DFT results

rhombohedral CsClF₆ (R3̄, #148), -1.6% (0001) biaxial strain
functional: r2SCAN+D3(BJ)-ATM
remark: without LO-TO splitting
highest zone-center phonon frequency: 577 cm-1

tetragonal Ba₂CoAuN (barium cobalt gold nitride) (P4/mmm, #123)
functional: PET-OMat-S (machine-learned potential)
remark: without LO-TO splitting
highest zone-center phonon frequency: 719 cm-1

tetragonal Cu₂IrHg intermetallic (P4/mmm, #123)
functional: PET-OMAD-S (machine-learned potential)
remark: without LO-TO splitting
highest zone-center phonon frequency: 212 cm-1

rhombohedral ScGaZnO₄ (scandium gallium zinc oxide) (R3m, #160)
functional: r2SCAN meta-GGA
remark: without LO-TO splitting
highest zone-center phonon frequency: 665 cm-1

monoclinic Cu₃Sn₄ intermetallic (C2/m, #12)
functional: r2SCAN meta-GGA
remark: without LO-TO splitting
highest zone-center phonon frequency: 184 cm-1

cubic Gd₃ScO (gadolinium scandium oxide) (Pm3̄m, #221)
functional: HISS
remark: not the ground state; without LO-TO splitting
highest zone-center phonon frequency: 263 cm-1

monoclinic CrAsS₄ (C2/m, #12)
functional: r2SCAN+rVV10
remark: without LO-TO splitting
highest zone-center phonon frequency: 379 cm-1

trigonal Th₂NAsO (P3m1, #156)
functional: r2SCAN meta-GGA
remark: without LO-TO splitting
highest zone-center phonon frequency: 490 cm-1